RbTaN2 (I-42d) / r²SCAN / D_calc 6.22 g/cm3 / cohesive energy Ec 5.68 eV/atom
Cu2HgSiSe3S(001) surface (#8) / r²SCAN / surface energy per unit area 0.30 J/m^2
HfTa3Ge4As4 (#99) / r²SCAN / magnetization M 0.00 μB/atom
GaAlF6 (#12) / r²SCAN / volume per atom 12.8 Å^3/atom
Y4Rh3PtSbTe3 (#160), temperature: 600, bands: hse06, carriers: holes, doping: 19 / strained cells' stresses (r2SCAN+rVV10) / longitudinal elastic stiffness given to AMSET 175 GPa
Co2TiO6 (#14) / r²SCAN / magnetization M 0.22 μB/atom
Fe3Rh (Fm-3m), (111) surface / r²SCAN / surface energy per unit area 2.56 J/m^2
MgBeBN (#164) / PBEsol / electrical resistivity at 300 K 44.9 μΩ cm
KFePt2O6 (#162), temperature: 300 / Boltzmann equation in PET-OMat, on a structure that the potential relaxed and DFT didn't / mean LTC at room temperature (phonon Boltzmann equation, machine-learned force field) 7.03 W m⁻¹ K⁻¹ / phonon thermal conductivity in the direction of highest conductivity at room temperature from Boltzmann transport calculations with an ML potential 9.98 W m⁻¹ K⁻¹ / LTC in the most thermally resistive direction at room temperature from the phonon Boltzmann equation with MLIP force constants 1.14 W m⁻¹ K⁻¹ / lattice thermal conductivity anisotropy ratio κ_max/κ_min at room temperature (BTE, machine-learned potential) 8.77 / average isotopically pure lattice thermal conductivity at room temperature (BTE, machine-learning potential) 7.09 W m⁻¹ K⁻¹ / average phonon linewidth-to-frequency ratio at room temperature from the Boltzmann transport equation with a machine-learned interatomic potential 2.38 %
Sr2AgCuO4 (C2/m) / r2SCAN+U / K0 93 GPa
Be4AlAsSe4 (#82) / r²SCAN / D_calc 4.10 g/cm3 / energy relative to the most stable decomposition products 93 meV per atom / cohesive energy Ec 3.96 eV/atom
Mg2PbN (#194) / r²SCAN / D_calc 6.37 g/cm3 / energy relative to the most stable decomposition products 52 meV per atom / cohesive energy Ec 3.31 eV/atom / density of states at the Fermi level 0.31 per eV per atom